compound & symmetry & functional & Fröhlich coupling α of the electrons & binding of the electrons' large polaron [meV] & mass of the electrons' large polaron [mₑ] & Fröhlich coupling α of the holes & binding of the holes' large polaron [meV] & mass of the holes' large polaron [mₑ] \\
\hline
AgZn2AlSe4 & I-4 & r²SCAN+rVV10 & 0.37 & 11.9 & 0.152 & 0.80 & 25.51 & 0.732 \\